{"compound": "Rb1 S3 Sb1", "space_group": "P2_1", "system": "gap: HSE06, wavelength: 589, thickness: 500", "method": "r2SCAN+rVV10 with independent particles and HSE06's gap", "polarization-dependent absorption edge shift [eV]": 0.20, "α at λ = 589 nm [per μm]": 0.00, "theoretical maximum solar cell efficiency for a film 500 nm thick [%]": 8.6, "high-frequency dielectric constant ε_∞ in the independent-particle approximation": 5.50}